Q: What does r²SCAN give for La$_4$O$_5$Te$_3$Th (P4/nmm)?
A: The Wulff area ratio A$_{hkl}$/A$_{total}$ for the dominant form is 86 %, the flatness of the Wulff polyhedron is 12.60 and the elongation of the equilibrium morphology is 1.